Simulation summary

InSbSnS (space group R3m) / hybrid DFT (HSE06) (remark: doubtful: it includes the strain energy of another functional's geometry) / ΔH_f -0.23 eV/atom
Ti₃AlN (space group Cmcm, #63) / r2SCAN+D3(BJ) / ΔH_f -1.13 eV/atom
CaPb2SnS4 (space group P2/m) / hybrid DFT (HSE06) / ΔH_f -0.92 eV/atom
Sc₄P₃N (space group Pm-3m, #221) / DFT-PBEsol / ΔH_f -1.41 eV/atom
Ti₃Ga₂N (space group P4₁32, #213) / r2SCAN+rVV10 (remark: doubtful: it includes the strain energy of another functional's geometry) / ΔH_f -1.06 eV/atom
SrBiCuS₃ (space group Cmcm, #63) / DFT-PBEsol / ΔH_f -0.95 eV/atom
W₂STe₃ (space group Pm, #6), sheet, 1L / rev-vdW-DF2 / ΔH_f -0.20 eV/atom
Ga₁₂TeSe₅S₄ (space group P2/m, #10) / MACE-MPA-0 (machine-learned potential) / ΔH_f -0.34 eV/atom
IrIn3 (space group Pnma) / hybrid DFT (HSE06) (remark: doubtful: it includes the strain energy of another functional's geometry) / ΔH_f -0.30 eV/atom
SnZnS2 (space group Cm), sheet, 1 layer / MS-PBEl (remark: doubtful: it includes the strain energy of another functional's geometry) / ΔH_f -0.42 eV/atom
PtPdV6Si3Ge (space group Pm) / hybrid DFT (HSE06) (remark: doubtful: it includes the strain energy of another functional's geometry) / ΔH_f -0.50 eV/atom
Mg₃Pt₇ (space group C2/m, #12) / r2SCAN+D3(BJ) / ΔH_f -0.68 eV/atom
PdAuIn (space group R-3m, #166) / DFT (r2SCAN) / ΔH_f -0.31 eV/atom
Sc₂W₂C₃ (space group C2/m, #12) / PET-OMAD-S (machine-learned potential) / ΔH_f -0.49 eV/atom
SnGe₃C₂ (space group P3m1, #156) / PET-MAD-S 1.6 (machine-learned potential) / ΔH_f 0.60 eV/atom
MoReS₃Te (space group Pm, #6), sheet, 1L / rVV10 / ΔH_f -0.37 eV/atom